crystal; space group; case; functional; remark; result
tin interstitial in amorphous Pd80Si20; -; seeded in the largest open-volume sites and relaxed, site-averaged; PBEsol on r2SCAN geometries; "not checked against measurements; a learned potential made the glass"; "solution energy referenced to bulk Sn -0.65 eV; transition-state solution energy for the easiest hop, relative to bulk tin 0.39 eV"
amorphous In-Ga-Zn oxide (In:Ga:Zn = 5:1:6); -; "O atom (bonded to 1 In, 1 Ga and 2 Zn; 1.89 Å from the defect) at an O vacancy (charge 0; the missing O was bonded to 2 In and 2 Zn; nearest metals In at 1.8 Å, In at 1.9 Å, Zn at 2.0 Å, Zn at 2.6 Å and Ga at 3.7 Å)"; LAK on r2SCAN geometries; "such values missed their lab check; a learned potential made the glass"; C_Q (e²qQ/h) of ¹⁷O 1.56 MHz
the aqueous cleavage of the Si-O bond of Si(CH2OH)(OH)2-OSiH3 (a cluster model of a low-k film or a silane's monolayer) by HF with H3O⁺; -; 3 further explicit waters, etchant at 1 mol/L, its parts already together, associative path; ωB97M-V/SMD//B3LYP-D4; this method missed its lab check; "electronic complexation energy (reactant complex minus separated reactants) -54.8 kJ mol⁻¹; electronic energy of TS1 (Si–F bond formation and H transfer) relative to the separated reactants -26.2 kJ mol⁻¹; electronic energy change from the separated reactants to the first intermediate (adduct) -40.5 kJ mol⁻¹; electronic energy of the second transition state (hydrogen transfer) with respect to the isolated reactants -46.8 kJ mol⁻¹; INT2 (adduct) electronic energy relative to infinitely separated reactants -57.1 kJ mol⁻¹; E_elec(TS3, Si–O cleavage) − ΣE_elec(isolated reactants) -48.3 kJ mol⁻¹"
wz-GaN:Be,Ge with 8.33% Be and 8.33% Ge as percentages of all cation sites; -; cell relaxed to zero stress, single Ga40Be4Ge4N48 SQS, all units switched together via the layered hexagonal phase; r2SCAN+rVV10; -; "volume per cation site at the transition state 21.72 Å³; c/a at the transition state 1.462; calculated band gap (at the transition state) 1.77 eV"
lone Mo atom adsorbed on Au(111) with both in-plane lattice constants expanded by 3%; -; -; r2SCAN+rVV10; "not checked against measurements; the adatom is metastable, as it's lower once it enters or rearranges the surface; a lower route may have been missed; functionals disagree on its spin"; activation barrier for atomic exchange between the adatom and the surface layer 0.318 eV
copper; Fm-3m; cleavage along a (100) plane doped with Se at Cu sites, Γ_Se = 3.92 nm⁻² (1 per 4 primitive 2D cells), cell charge q = 0, cleaved between atomic planes spaced by 1.79 Å; r2SCAN+rVV10 on r2SCAN geometries; the same calculation in r2SCAN missed its lab check; "change in relaxed cleavage energy per selenium atom (energy of segregation from the crystal to the cleaved surface, negative means embrittlement) -1.91 eV; relative change in relaxed W_sep vs. the pure crystal -29.4 %"
single Bi atom adsorbed on clean GaAs(110); -; -; DFT (PBEsol); the same calculation in r2SCAN+rVV10 missed its lab check on metal adatoms; energy of adsorption from the free atom (negative for stable adsorption) -2.130 eV
bare Si0.5Ge0.5(100), with buckled dimers (p(2×2)); -; "surface Si atom (bonded to 2 Si and Ge, and to O of the adsorbate; 0.7 Å below the adsorbate-free surface's top heavy atom) beside intact adsorbed H2O, coverage 0.82 per nm²"; r2SCAN ΔSCF on r2SCAN+rVV10 geometries; one random arrangement of the alloy; "EB(Si 2p3/2) (adsorbate-free surface E_vac = 0, calibrated to one experimental line) 105.06 eV; XPS chemical shift of Si 2p3/2 from the substrate component 0.85 eV; initial-state component of the Si 2p3/2 binding energy shift with respect to the substrate line 0.70 eV; relaxation contribution to the Si 2p3/2 chemical shift with respect to the substrate peak 0.15 eV"
non-crystalline Al2O3 layer over a non-crystalline InGa3Zn2O8 underlayer; -; "O atom (bonded to 1 Al at 1.76 Å, 1 Zn at 2.00 Å and 1 In at 2.11 Å; 2.4 Å from the defect's centre; 1.8 Å into the amorphous InGa3Zn2O8 from the interface) at N on O's site with added H (charge +4; spin moment 2 μB; 0.4 Å into the amorphous InGa3Zn2O8 from the interface) in a stack"; HSE06 ΔSCF; "atoms' shifts narrowly missed their lab check; one small model of the interface; the mean of any spin-split line; includes a wider rearrangement of the stack; an unsure alignment"; O 1s BE shift vs. the same atom without the defect 0.74 eV
zircon (ZrSiO4); -; complex formed by fluorine incorporated on the oxygen sublattice and nitrogen incorporated on the oxygen sublattice, charge -1, spin 1/2, about Cs symmetry, nucleus: Zr with 7 O at 2.15 to 2.32 Å and 1 F at 2.26 Å, with the most spin; r2SCAN on HSE06 geometries; "hardly checked against measurements for such a metal; this charge is never the stable one; much of the isotropic part may be the PAW potential's error; the isotropic part is numerically unsure by about 3 MHz; the orbital term is left out, and may be large; the isotropic part lacks core polarization; in a test radical the isotropic part was over 25% off the all-electron value"; ⁹¹Zr isotropic hyperfine coupling constant 175 MHz
baddeleyite-type hafnia; -; complex formed by aluminum incorporated on the hafnium sublattice and niobium incorporated on the hafnium sublattice, charge -1, spin 1/2, about C1 symmetry, nucleus: Hf with 7 O at 2.03 to 2.25 Å, 3.38 Å from the atom with the most spin; HSE06 hybrid DFT; "hardly checked against measurements for such a metal; the isotropic part lacks core polarization"; "¹⁷⁷Hf isotropic hyperfine parameter a_iso 21.3 MHz; ¹⁷⁷Hf anisotropic hyperfine parameter b (A∥ = a + 2b) 0.49 MHz"
amorphous InZnO_x (In/Zn = 1/2); -; metal atom (of those within 4 Å) whose 1s level changes most at interstitial H (charge +1); HSE06 ΔSCF on r2SCAN geometries; "not checked against measurements; a learned potential made the glass; some sites include a lasting rearrangement of the glass"; In 3d binding energy shift scatter (1σ, 6 sites where the selected atom is In) 0.18 eV